The reaction SiMe3(NMe2) → C5H14NSi* + H* (by C-H scission; SiMe3(NMe2) = (dimethylamino)trimethylsilane) on bare Ir(111) (1.02 nm² cell) was studied in r²SCAN+rVV10 (remark: not checked against measurements), where its reaction energy (from the separated reactants to the adsorbed products, with the surface annealed) equals -1.91 eV.

Within r²SCAN, C on O's site in bixbyite In2O3 (space group Ia-3) (charge +2, C1 symmetry, local vibrational mode: the highest of 3, mainly a stretch of O-C) (remark: its lab check passed, but had no case like this) is found to have a harmonic wavenumber of 1428 cm-1, a harmonic wavenumber (¹³C in place of ¹²C at the defect's C) of 1393 cm-1 and a harmonic wavenumber (¹⁸O in place of ¹⁶O at an O 1.27 Å from the defect's C) of 1399 cm-1.

The reaction Si-H* + Si2H6 → Si-SiH3* + SiH4 (ligand exchange on a hydrogen-ended surface) on Si(100)-(2×1), with one H on each dimer atom (1.18 nm² cell) was studied in transition-state theory on HSE06-D3(BJ)//r²SCAN+rVV10 with a ωB97M-V cluster correction (remark: not checked against measurements), where its log10 of the rate constant of crossing the barrier in s⁻¹ (from the adsorbed state, 300 °C) equals -9.8 and its log10 of the rate constant of crossing the barrier in s⁻¹ (from the adsorbed state, 400 °C) equals -6.5.

Within r²SCAN+rVV10 on rev-vdW-DF2 geometries, an ordered monolayer of the thiol C12H26S (R-SH → RS* + ½ H2, R = dodecyl) on clean Ag(111) (molecular coverage 3.97 nm⁻², 2 per periodic cell) (remark: not checked against measurements) is found to have a work function of the uncoated surface of 4.55 eV.

A C atom (bonded to O and Co, and to Rh of the surface; one of 2 alike) of intact adsorbed dicobalt hexacarbonyl tert-butylacetylene on clean Rh(111) (coverage 1.01 × 10¹⁴ cm⁻²) was studied in r²SCAN+rVV10 (remark: at best metastable, as a reacted form is lower), where its bond length C-O equals 1.20 Å, its bond length C-Co equals 1.92 Å, its bond length C-Rh (to the surface) equals 1.93 Å and its height above the adsorbate-free surface's top heavy atom equals 1.8 Å.

ruthenium metal (space group P6_3/mmc) (pulled along [0001] under a steady isostatic pressure of 8 GPa, otherwise free to deform, stress and strain zeroed after pressurization) was studied in r²SCAN (remark: past the first instability in r2SCAN), where its strain enthalpy (at 25% tensile strain) equals 878.0 meV/atom.

An In atom (neighbours O at 2.09, 2.12, 2.19, 2.21, 2.26 and 2.31 Å; nearest metal In at 3.16 Å; 2.73 Å from the defect) at interstitial H (charge +1; as a hydroxyl; nearest metals In at 2.5 Å, Ga at 2.6 Å, In at 2.7 Å, In at 2.7 Å and In at 2.8 Å) in amorphous mixed oxide of indium, gallium and zinc in the atomic proportions 3:1:1 was studied in HSE06 ΔSCF on r²SCAN geometries (remark: not checked against measurements; a learned potential made the glass; without the cell's charged background, about 0.2 eV higher per unit of positive charge), where its core-level In 3d binding-energy shift (relative to its element's mean in the defect-free film) equals 0.08 eV.

gaseous SiH2(NiPr2) (name: (diisopropylamido)dihydridosilicon) was studied in ωB97M-V//ωB97X-D3(BJ), where its Si 3p share of the orbital emptied by vertical ionization equals 50 %, its N 2p share of the orbital emptied by vertical ionization equals 22 %, its Si 3s share of the orbital emptied by vertical ionization equals 11 %, its H 1s share of the orbital emptied by vertical ionization equals 9 %, its C 2p share of the orbital emptied by vertical ionization equals 4 % and its root-mean-square radius of the orbital emptied by vertical ionization equals 1.9 Å.